Computed values

Calculations on an atomically thin sheet of Ti2Mo2TeSe7 with revPBE (remark: doubtful) yield an ionization potential (IP) of 5.26 eV.
With r2SCAN+rVV10, we obtain for C incorporated on the N sublattice (next to 3 Al and 1 Ga) in trigonal Ga5AlN3P3 (space group P3m1) (sublattice concentration 1/9) (remark: doubtful) a substitution energy E_sub of 2.22 eV.
Calculations on the (010) surface of Ni2GeSi (space group Pmc21) (5.7 Å film) with RPBE (remark: doubtful: it includes the strain energy of another functional's geometry) yield a surface energy γ of 1.84 J m⁻².
Calculations on trigonal HfTiVN3 (space group P3m1) with PBEsol yield a mean density of states in a window of roughly ±0.4 eV centred on E_F of 0.510 states/eV per atom.
With PBEsol, we obtain for Sn substituting for Sb (3-fold site) in a sheet of Sb2S3 (1 in 12) (remark: doubtful) a total magnetic moment per cell of 0.500 Bohr magnetons and a maximum local spin moment of 0.106 Bohr magnetons.
With PBE, we obtain for ThCr2Si2-type BaPd2As2 a mean density of states in a window of roughly ±0.4 eV centred on E_F of 0.507 states/eV per atom.
Calculations on the (001) surface of eta-AuSn4 (space group Ccce) (13.0 Å film) with r2SCAN+rVV10 (remark: doubtful) yield a mean density of states in a window of roughly ±0.2 eV centred on E_F of 0.407 states/eV per atom.
Calculations on tetragonal ordered AlSb0.8As0.2 (space group I-4) with PBE (remark: doubtful) yield a m_e* of 0.08 m₀.
Calculations on a neutral S antisite on the Hg site (site 1 of 2) in rhombohedral ordered Cd0.6Hg0.4S (space group R3m) (30-atom supercell, referenced to the pure elements) with r²SCAN yield a formation energy E_f of 2.31 eV.
With PET-MAD-S 1.6 (machine-learned potential), we obtain for a (1 1 0)-oriented rock salt scandium nitride surface (space group Fm-3m) (11.2-Å-thick slab) a surface energy γ of 3.07 J m⁻².
Calculations on the (100) surface of InAgTe2 (space group P-421m) (3.7 Å film) with PET-OMAD-S (machine-learned potential) yield a surface energy γ of 0.30 J m⁻².
With LDA, we obtain for an atomically thin sheet of trigonal SnSSe (space group P3m1) (number of layers: 3) a calculated direct gap E_g,dir of 1.017 eV.
Calculations on In2Ga2AsPSb2 (space group Cm) with PBE+D3 (remark: doubtful: it includes the strain energy of another functional's geometry) yield a formation energy per atom of -0.14 eV atom⁻¹.
Calculations on Zr incorporated on the Hf sublattice (next to 6 C) in rhombohedral Hf4C3N (space group R-3m) (-0.5% biaxial strain in the (0001) plane (cubic {111}), 6.25% Zr substitution) with PBE yield a mean density of states in a window of roughly ±0.4 eV centred on E_F of 0.155 states/eV per atom.
With PBEsol, we obtain for a (1 0 0)-oriented orthorhombic Co3Pd surface (space group Imm2) (3.9-Å-thick slab) a mean nearest-neighbor separation of 2.347 angstrom, a slab thickness d between the centres of the outermost atoms of 2.823 angstrom and a shortest interatomic distance d_min of 2.220 angstrom.
With PET-OMat-S (machine-learned potential), we obtain for a (0 1 0)-oriented orthorhombic CoNiB2 surface (space group Amm2) (7.3-Å-thick slab) a surface energy γ of 2.74 J m⁻².
With BLYP, we obtain for an atomically thin sheet of gallium selenide a conduction band minimum below the vacuum level of 3.79 eV.
With PBE, we obtain for a (0 1 0)-oriented orthorhombic GeSi5 surface (space group Imm2) (11.6 Å layer with hydrogen surface passivation) a γ (relative to bulk and molecular H2) of 0.094 J m⁻².
With r2SCAN+rVV10, we obtain for tetragonal zirconium nitride (space group I4/mmm) ((001) biaxial strain, ε_∥ = -0.75%) a mean density of states in a window of roughly ±0.4 eV centred on E_F of 0.315 states/eV per atom.
With HSE06@PBE, we obtain for a (1 0 0)-oriented monoclinic Al6P3Sb2As surface (space group C2) (12.3-Å-thick slab) a calculated direct gap E_g,dir of 1.518 eV.
With PBE, we obtain for the (100) surface of WPtPd (space group Imm2) (6.9 Å film) a work function φ of 4.82 eV.
Calculations on Ge incorporated on the Al sublattice (site 1 of 3) in orthorhombic Al3NPAs (space group Imm2) (sublattice concentration 1/15) with PBEsol+D3(BJ) (remark: doubtful: it includes the strain energy of another functional's geometry) yield a substitution energy E_sub of 1.23 eV.
With PBE, we obtain for Ga incorporated on the Pb sublattice (7-fold site) in orthorhombic SrCa2MgPb2 (space group Pmn21) (doped with 12.5% gallium) a cell parameter a of 5.000 angstrom, a lattice constant b of 8.182 angstrom, a unit cell dimension c of 10.02 angstrom, an average of the 7 shortest interatomic distances from the doping site of 3.104 angstrom and a ΔV_atom/V_atom of -1.421 %.
With PBEsol, we obtain for the (11-20) surface of AlB2-type CaGa2 (space group P6/mmm) (10.8 Å film) (remark: doubtful: it includes the strain energy of another functional's geometry) a surface energy γ of 1.18 J m⁻².